Simulation summary

Task: estimate the r2SCAN+rVV10 result for the reaction Ti-O + HBr → Ti-Br + H-O of one molecule with one Ti-O bond in amorphous TiO2 (at one 1.77 Å bond picked as typical, with the attacked Ti bonded to 6 O, and the leaving O to 2 Ti at an angle of 155° to the bond, in the product) (remark: a learned potential made the glass; other bonds change too; the molecule splits at another bond first; the attacked bond doesn't fully break).
Answer: Bader charge of the attacked Ti 2.26 e, Bader charge of the leaving O -1.27 e, Bader charge of the molecule's Br -0.47 e and Bader charge of the transferred H 0.64 e

Q: What does ωB97M-V/SMD//B3LYP-D4 give for neutral hydrolysis of the Hf–N bond of Hf(OH)3-NH2 (a model cluster for the oxidized hafnium nitride surface) in water (3 further explicit waters, in pure water, hydrolysis) (remark: this method missed its lab check; the metal has fewer neighbors than in many solids, so may react far more easily than its film; the metal may hold too few waters; ωB97M-V's barriers on metals are below measured ones)?
A: The Gibbs energy barrier at 25 °C (largest rise from the reactants or any minimum reached first) is 46.5 kJ/mol and the log10 of the Eyring rate per bond in s⁻¹ (25 °C, in pure water) is 4.6.

Q: What does LAK ΔSCF on r2SCAN geometries give for an O atom (bonded to 2 Hf at 2.12 to 2.23 Å and 2 Zr at 2.20 to 2.33 Å; 3.2 Å from the defect's centre; 4.0 Å into the orthorhombic Hf0.5Zr0.5O2 from the electrode's outer plane that the polarization points towards) at interstitial O (1.9 Å into the orthorhombic Hf0.5Zr0.5O2 from the electrode's outer plane that the polarization points towards) in a stack of o-phase Hf0.5Zr0.5O2 with W(001) top and bottom electrodes and 6.0 added O per nm² (remark: atoms' shifts narrowly missed their lab check; one small model of the interface; the stack has a lower, rebuilt form; includes a wider rearrangement of the stack; the oxide's binding energies are probably too high)?
A: The core-level O 1s binding energy (from the Fermi level, calibrated to one measured line) is 530.56 eV.

Task: estimate the HSE result for a near-interfacial V_Si center in a HfSiO4-on-Si(001) stack (1.8 Å into the Si from interface 1, the upper (001) face of Si against HfSiO4, at a site bonded to 4 Si) (remark: one site in one model; the defect moves or rebonds away from this site; this method missed its lab check).
Answer: isotropic Si-29 hyperfine coupling of the atom with the most spin (charge state +1) -238.1 MHz

Q: What does HSE give for a Mo_{Zr} center in monoclinic zirconium dioxide (charge -1, spin 3/2, about C1 symmetry, nucleus: O with 3 Zr at 2.09 to 2.16 Å, 2.73 Å from the atom with the most spin)?
A: The principal ¹⁷O hyperfine value (smallest in size) is -8.95 MHz, the principal ¹⁷O hyperfine value (middle in size) is -9.19 MHz, the principal ¹⁷O hyperfine value (largest in size) is -14.0 MHz and the core-polarization part of the isotropic ¹⁷O hyperfine coupling is 1.13 MHz.

Q: What does a mean-field microkinetic model on rev-vdW-DF2 (worse than guessing on published processes) give for thermal (non-plasma) ALD of cobalt on Co(0001): Co(Me-amd)2 followed by SiH(CH3)3 (doses: 10 Pa for 2 s then 100 Pa for 10 s, with 5 s purges, Me-amd: N,N'-dimethylacetamidinate) (remark: this model missed its lab check; the model has no sink for the precursor's carbon, so any that stays limits growth; saturation is unsure, as dense layers rebuild the surface; no growth of Co, with solid C favoured; that may be false, as this functional puts deposition too far uphill)?
A: The net Co growth per cycle (100 °C) is 0.00 atoms/nm², the net Co growth per cycle (200 °C) is 0.00 atoms/nm², the net Co growth per cycle (300 °C) is 0.00 atoms/nm² and the net Co growth per cycle (400 °C) is 0.00 atoms/nm².

Q: What does r2SCAN+rVV10 give for the reaction H(g) + NH2* → NH* + H2(g) (abstraction by a radical) at a surface Si atom on 4H-SiC(0001) with all other sites capped by H (a neighbouring Si bears H, 0.98 nm² cell) (remark: this method missed its lab check on barriers)?
A: The activation barrier (from the adsorbed state) is 0.60 eV, the transition-state energy (relative to the separated reactants) is 0.51 eV, the reverse barrier (from the adsorbed products) is 0.26 eV and the overall barrier (largest rise from any state to a later one, desorption included) is 0.60 eV.

Q: What does r2SCAN-D4/SMD//B3LYP-D4 give for the aqueous cleavage of the Si-N bond of SiF3-NHSi(NH2)3 (a cluster model of silicon nitride) by water (3 further explicit waters, in pure water, associative path) (remark: this method missed its lab check; in ωB97M-V/SMD it lies below a neighboring minimum, so is no barrier from that side)?
A: The Gibbs energy of the second transition state relative to the separated reactants (H transfer, 25 °C) is -3.3 kJ/mol.

Q: What does PBE0-D3(BJ)/SMD//B3LYP-D4 give for the tin silicate model compound SiF3-OSn(OH)3 undergoing Si–O cleavage by H3PO4 in aqueous medium (3 further explicit waters, etchant at 1 mol/L, associative path) (remark: this method missed its lab check; includes the metal's uptake of water; the metal may hold too few waters; forms with a further bridge, which can be much lower, were left out)?
A: The Gibbs energy of the third intermediate relative to the separated reactants (adduct, 25 °C) is -28.3 kJ/mol, the Gibbs energy of the fourth intermediate relative to the separated reactants (adduct, 25 °C) is -25.1 kJ/mol, the Gibbs energy of the fifth transition state relative to the separated reactants (Si-O breaks, 25 °C) is -0.2 kJ/mol and the Gibbs energy of the product complex relative to the separated reactants (25 °C) is -27.1 kJ/mol.

Task: estimate the ωB97M-V/SMD//B3LYP-D4 result for the second transition state in the aqueous cleavage of the Al-P bond of AlCl2(H2O)-PH2 (a cluster model of AlP) by H3PO4 (3 further explicit waters, etchant at 1 mol/L, a path on which the metal first binds the new group; at this point: Al-O forms) (remark: the vibrations don't confirm a saddle).
Answer: Al-P Wiberg bond order (bond to the leaving group) 0.49, intrinsic atomic orbital charge on the central Al 1.09 e, intrinsic atomic orbital charge on the leaving P 0.23 e and Al-O Wiberg bond order (forming bond) 0.05

Task: estimate the r2SCAN+rVV10 result for one triplet O2 molecule in Nb2O5 (amorphous) (at one cell's bottleneck, centred 1.9 Å from the nearest atom of the undisturbed glass, closest contact O to O 2.32 Å) (remark: not checked against measurements; a learned potential made the glass; the search can miss sites where the gas takes an electron or reacts; what the saddle joins is unconfirmed; the top is approximate, as no saddle converged).
Answer: barrier to permeation (highest point of the easiest path through the glass, relative to the free gas) 2.02 eV, barrier to diffusion (highest point of the easiest path through the glass, relative to the lowest site) 2.15 eV and zero-point correction to the barrier to permeation 0.06 eV

Task: estimate the HSE06 on r2SCAN geometries result for an O atom (bonded to 3 In and 1 Zn; 2.25 Å from the defect) at an O vacancy holding two H (charge 0; as two H on metals; the missing O was bonded to 2 In and 1 Zn; nearest metals Zn at 1.9 Å, In at 2.2 Å, In at 2.4 Å, Zn at 3.2 Å and In at 3.4 Å) in amorphous In-Zn oxide (In:Zn = 5:1) (remark: such values missed their lab check; a learned potential made the glass; the structure isn't a minimum in HSE06).
Answer: quadrupole coupling C_Q of ¹⁷O 4.70 MHz

Q: What does r2SCAN+rVV10 give for tetragonal HfO2 in P42/nmc with Al at 6.25% and Gd at 6.25% of the cation sites and O vacancies at 3.12% of the O sites for charge neutrality (stress-free, one quasi-random Hf28Al2Gd2O62 cell) (remark: this method missed its lab check; the polar phase is strongly distorted; the tetragonal cell is distorted, and is tetragonal only on average)?
A: The energy relative to the polar Pca21 phase is -43.3 meV per formula unit.

Q: What does TASK give for an N vacancy near the interface of Al2O3 on Al0.25Ga0.75N(0001) (0.9 Å into the Al0.25Ga0.75N from interface 2, the N face, (000-1), of Al0.25Ga0.75N against Al2O3, at a site bonded to 1 Al + 3 Ga) (remark: one site in one model; one charge is only metastable; the same calculation in HSE06 missed its lab check)?
A: The transition level above valence band of Al0.25Ga0.75N (0/-1) is 3.73 eV.

Q: What does HSE06 on r2SCAN geometries give for an In atom (neighbours O at 2.01, 2.05, 2.09, 2.18 and 2.37 Å; nearest metal Ga at 3.20 Å; 2.63 Å from the defect) at interstitial H (charge +1; as a hydroxyl; nearest metals Ga at 2.4 Å, Zn at 2.5 Å, In at 2.6 Å, In at 2.8 Å and Zn at 3.4 Å) in amorphous In-Ga-Zn-O (In:Ga:Zn = 1:4:1) (remark: such values missed their lab check, which had only other elements; a learned potential made the glass; the sign means little, as η is near 1)?
A: The quadrupole coupling C_Q of ¹¹⁵In is -212 MHz and the field-gradient asymmetry η is 0.99.

Task: estimate the rev-vdW-DF2 result for CH3CH2OH* decomposition to CH3CH2O* and H* on the (110) face of molybdenum carrying 2.3 acetylacetonate groups per square nanometer (1.75 nm² cell, acac: acetylacetonate) (remark: the layer has a lower arrangement that the search missed; the barrier may be too high, as the path starts above the reactants' lowest state).
Answer: O-H distance in the transition state (breaking bond) 1.19 Å, magnitude of the transition state's imaginary frequency (rigid slab) 1078 cm-1, net Bader charge on the adsorbate in the transition state -0.35 e and zero-point correction to the forward barrier -0.20 eV

Task: estimate the r²SCAN result for P_{Si}-V_{Zr} in zircon-type ZrSiO4 (charge -1, C1 symmetry).
Answer: mean distance from P to 2 O neighbours (for the defect's P) 1.506 Å, bond length O-O (at the defect) 1.484 Å and net spin moment 0 μB

Q: What does RPBE//r2SCAN+rVV10 give for the reaction Sn(dmae)* + Hdmae(g) → Sn(dmae)2* + H* (on O) (dmae = 2-dimethylaminoethoxide) at a top Sn atom (originally bonded to 5 O) on uncovered (110) surface of SnO2 in the rutile structure (1.29 nm² cell) (remark: not checked against measurements; a state may be metastable; crowded by its periodic images; sensitive to the slab's thickness)?
A: The reaction energy of the ligand's uptake is 2.06 eV.

Q: What does HSE give for an O vacancy with added 2 H near the interface of amorphous Al2O3 on amorphous SiO2 (2.6 Å into the amorphous Al2O3 from interface 1) (remark: one site in one model; not checked against measurements)?
A: The binding energy (positive if bound) relative to 2 separate atoms of interstitial H 2.1 Å into the amorphous Al2O3 (Fermi level at the CBM of amorphous Al2O3) is -0.46 eV.

Task: estimate the rev-vdW-DF2 result for solid Fe(C5H4tBu)(P5) (molecular crystal, space group Pnma, 12 formula units per primitive cell).
Answer: mean Fe-P bond length 2.366 Å, mean Fe-C bond length 2.082 Å, shortest intermolecular H-H contact 2.16 Å, shortest intermolecular P-H contact 2.88 Å and shortest intermolecular C-C contact 3.32 Å

Task: estimate the r²SCAN result for an O atom (bonded to 2 In, 1 Ga and 1 Zn; 3.20 Å from the defect) at an O vacancy holding one H (charge -1; as H on metal; the missing O was bonded to 1 Ga and 3 Zn; nearest metals Zn at 1.6 Å, Zn at 1.8 Å, Ga at 1.9 Å, Zn at 2.0 Å and In at 3.4 Å) in a-InGaZnO4 (remark: such values missed their lab check; a learned potential made the glass; metals trap two of the electrons, and in HSE06 such forms are almost never as stable as charge +1).
Answer: quadrupole coupling C_Q of ¹⁷O -2.88 MHz and field-gradient asymmetry η 0.45

Q: What does harmonic transition-state theory on optB88-vdW//rev-vdW-DF2 give for the reaction CH3C* → CH3* + C* on Si/Ti-terminated Ti5Si3(0001) (remark: the same calculation in rev-vdW-DF2 missed its lab check on barriers; the program warned about an electronic state; an adsorbed atom has sunk below the surface; the barrier may be far too high, as the top wasn't joined to the reactant; no saddle, as the path falls straight to the products)?
A: The log10 of the backward rate constant in s⁻¹ (300 °C, per site at unit coverages) is -21.0.

Q: What does HSE06 ΔSCF give for a Si atom (bonded to 3 N at 1.77 to 1.85 Å; 0.0 Å from the defect's centre; 5.2 Å into the amorphous Si3N4 from the interface at the N face (000-1) of GaN) at a Si dangling bond (backed by three N) (charge -1; 5.2 Å into the amorphous Si3N4 from the interface at the N face (000-1) of GaN) in a stack of Si3N4 on the polar planes of GaN (remark: atoms' shifts narrowly missed their lab check; one small model of the interface; the frozen core made Si's shifts 12% too large in test molecules)?
A: The core-level Si 2p binding-energy shift (relative to the mean line inside the amorphous Si3N4 without the defect) is -2.55 eV.

Q: What does binary-encounter-Bethe (BEB) theory on Hartree-Fock orbitals with an ωB97M-V threshold give for gaseous PH2Ph (name: phenylphosphine) (remark: this method missed its lab check)?
A: The peak total electron-impact ionization cross section is 16.6 Å².